Calculations on LiFeN [Pmn21] with DFT (r2SCAN) (remark: doubtful: it includes the strain energy of another functional's geometry) yield a formation energy of -0.28 eV/atom.